1. tantalum trialuminide (TaAl<sub>3</sub>) (#139), D0₂₂ structure, uniaxial strain (not stress) normal to (110), lateral lattice constrained: DFT (PBEsol) (remark: not checked against measurements) ideal strength in uniaxial strain (first peak of the true stress) 26.0 GPa, engineering tensile strain at the peak stress 21 %
2. zinc oxide (ZnO) (#186), wurtzite, uniaxial strain perpendicular to the (0001) plane, in-plane lattice parameters fixed: DFT (PBEsol) (remark: not checked against measurements) ideal strength in uniaxial strain (first peak of the true stress) 22.9 GPa, engineering tensile strain at the peak stress 13.4 %